First-principles data

- monoclinic Al<sub>3</sub>AuLa<sub>3</sub> in C2/m, No. 12, neutral antisite Au on the Al sublattice (next to 2 Al), 42-atom cell: DFT (PBEsol) density of states within about 0.4 eV of the Fermi level 0.705 states/eV per atom
- tetragonal La<sub>9</sub>ScSn<sub>2</sub> in P4/mmm, No. 123, neutral La-site vacancy (site 4 of 4), 24-atom cell: HSE06 hybrid DFT density of states within about 0.4 eV of the Fermi level 1.004 states/eV per atom
- monoclinic Ir<sub>3</sub>Y in C2/m, No. 12: r2SCAN meta-GGA density of states within about 0.4 eV of the Fermi level 0.836 states/eV per atom
- delafossite CoO<sub>2</sub>Pd, Si replacing Co, 1 in 7: r2SCAN meta-GGA density of states within about 0.4 eV of the Fermi level 0.314 states/eV per atom
- cubic Co<sub>7</sub>Ge<sub>6</sub>Ti<sub>4</sub> in Im-3m, No. 229, Sb replacing Ge, 16.7% Sb: DFT-LDA density of states within about 0.4 eV of the Fermi level 0.903 states/eV per atom
- tetragonal CaNiSi<sub>3</sub> in I4mm, No. 107, neutral antisite Ni on the Ca sublattice, 25-atom cell: DFT (PBEsol) density of states within about 0.4 eV of the Fermi level 0.335 states/eV per atom
- CaNb2Pt2 in Fmmm: DFT (PBEsol) density of states within about 0.4 eV of the Fermi level 1.077 states/eV per atom, shear modulus (Hill average) 11.52 GPa, Young's modulus (Hill average) 33.56 GPa, Poisson's ratio (Hill average) 0.456, longitudinal speed of sound in a polycrystal 3.764 km/s, transverse speed of sound in a polycrystal 1.068 km/s
- YPdGa2Al4 in P4/mmm, neutral Y interstitial, 32-atom cell: HSE06 hybrid DFT density of states within about 0.4 eV of the Fermi level 0.242 states/eV per atom